DFT results

H interstitial at Si3N4/polar Al0.25Ga0.75N interfaces, 5.7 Å into the amorphous Si3N4 from interface 2, the N face, (000-1), of Al0.25Ga0.75N against Si3N4, bonded to 1 N at charge +1, bonded to 1 Si at charge -1 | HSE06 hybrid DFT (remark: one site in one model; one charge is only metastable; its rebonding leaves an atom further out short of a bond; the H stays a proton, with its electrons on the stack's own atoms; this method missed its lab check) | ε(+1/0) − E_VBM, Al0.25Ga0.75N 4.55 eV | CTL (+1/0) depth below the Al0.25Ga0.75N CBM -0.83 eV | (+1/0) charge transition level above the VBM of amorphous Si3N4 3.84 eV | conduction band minimum of amorphous Si3N4 minus the (+1/0) charge transition level 0.61 eV
N vacancy near the SiO2/Al0.25Ga0.75N interface, polar faces of Al0.25Ga0.75N, 0.7 Å into the Al0.25Ga0.75N from interface 2, the N face, (000-1), of Al0.25Ga0.75N against SiO2, at a site bonded to 1 Al + 2 Ga + 1 Si | HISS (remark: one site in one model; the defect moves or rebonds away from this site; includes a wider rearrangement of the stack; the same calculation in HSE06 missed its lab check) | ε(+3/+1) − E_VBM, Al0.25Ga0.75N 1.69 eV